First-principles data

[r²SCAN] AgCd₂GaS₄ (space group I4̄2m): C11 = 80.3 GPa, C12 = 56.8 GPa, C13 = 56.6 GPa, C33 = 74.7 GPa, C44 = 26.3 GPa, C66 = 28.4 GPa
[r²SCAN] La₂O₂(SeO₃) (space group Pc): C11 = 82.3 GPa, C12 = 16.0 GPa, C13 = 28.4 GPa, C22 = 79.1 GPa, C23 = 30.1 GPa, C33 = 122 GPa